DFT results

VASP (PBEsol) predicts that lithium-doped ZnTe with a dopant concentration of 10^20.6 cm⁻³, annealed at 600 °C after growth at 1000 °C, an anion share of 1 and a hydrogen partial pressure of 10^0 bar has a decimal logarithm of the hole number density per cubic centimetre of 20.34, a thermal ionisation energy of the acceptor of 0.0447 eV, a log10 of the number of compensating elementary charges per cm³ of 19.33, a base-10 logarithm of the equilibrium solubility in cm⁻³ of 21.12 and a supersaturation expressed as a chemical potential difference of -0.0998 eV.
VASP (PBEsol) predicts that Al-doped 4H-SiC (N_Al = 10^19.65 cm⁻³, T$_{growth}$ = 1750 °C, anion share = 0.8) has a decimal logarithm of the hole number density per cubic centimetre of 18.92, a log10 of the number of compensating elementary charges per cm³ of 14.78 and a supersaturation expressed as a chemical potential difference of -0.500 eV.
Our DFT code (r²SCAN) predicts that SnSe grown at 310 °C (anion share 1) with Na at a doping level of 10^18.25 cm⁻³ has a decimal logarithm of the hole number density per cubic centimetre of 19.41, a thermal ionisation energy of the acceptor of 0.00104 eV and a supersaturation expressed as a chemical potential difference of -0.288 eV.
Our DFT code (r²SCAN) predicts that sodium-doped SnS with a dopant concentration of 10^19.9 cm⁻³, annealed at 275 °C after growth at 700 °C, an anion share of 1 and a hydrogen partial pressure of 10^−2.5 bar (remark: hydrogen from H2 or its compound with the anion, whichever gives it the lower chemical potential) has a decimal logarithm of the hole number density per cubic centimetre of 20.44, a thermal ionisation energy of the acceptor of 0.00141 eV, a log10 of the number of compensating elementary charges per cm³ of 15.55 and a supersaturation expressed as a chemical potential difference of -0.285 eV.
VASP (PBEsol with hybrid band edges) predicts that tantalum-doped WS$_2$ with a dopant concentration of 10^19.7 cm⁻³, annealed at 650 °C after growth at 675 °C, an anion share of 0.6 and a hydrogen partial pressure of 10^−0.5 bar (remark: hydrogen from H2 or its compound with the anion, whichever gives it the lower chemical potential) has a decimal logarithm of the hole number density per cubic centimetre of 18.38, a thermal ionisation energy of the acceptor of 0.203 eV and a supersaturation expressed as a chemical potential difference of -0.366 eV.